First-principles data

a-InGaZnO4 at a low density of 4.75 g/cm³, Ga atom (neighbours O at 1.85, 1.90, 2.03 and 2.18 Å; H at 1.55 Å; nearest metal In at 2.87 Å; 1.55 Å from the defect) at interstitial H (charge -1; as H on metal; nearest metals Ga at 1.6 Å, In at 2.6 Å, Zn at 2.7 Å, In at 3.4 Å and Ga at 3.6 Å) by LAK ΔSCF on r2SCAN geometries (remark: not checked against measurements; a learned potential made the glass; usually not the lowest form at this charge; without the cell's charged background, about 0.2 eV higher per unit of positive charge) -> core-level Ga 2p binding-energy shift (relative to its element's mean in the defect-free film) 0.00 eV
Al(N(CH3)2)3* + CuI* → Al(N(CH3)2)3I* + Cu* on the Al-terminated θ-CuAl2(001) surface by harmonic transition-state theory on rev-vdW-DF2 (remark: this method missed its lab check on barriers; the saddle is only one stage's, and another may be higher; DFT didn't follow the whole path) -> log10 of the forward rate constant in s⁻¹ (200 °C, per site at unit coverages) -2.1, log10 of the forward rate constant in s⁻¹ (300 °C, per site at unit coverages) 0.3, log10 of the forward rate constant in s⁻¹ (400 °C, per site at unit coverages) 2.0
Re(0001) with 8.6 F per nm² on its terrace, etch step *ReF3 + *F → ReF4(g) (the Re is an adatom, and takes F from the terrace), 1.05 nm² cell by r2SCAN+rVV10 -> Bader charge of the reacting F atom at the transition state -0.67 e
Ta (space group Im-3m), C at an interstitial site, minimum-energy position, CN = 6 (C–Ta), via dissociation of CH4 into dissolved C and free H2 by RPBE on rescaled r2SCAN geometries (remark: the same calculation in r2SCAN missed its lab check on heats of solution) -> solution energy (without zero-point energy) 0.37 eV, solution energy (with zero-point energy from r2SCAN) -0.16 eV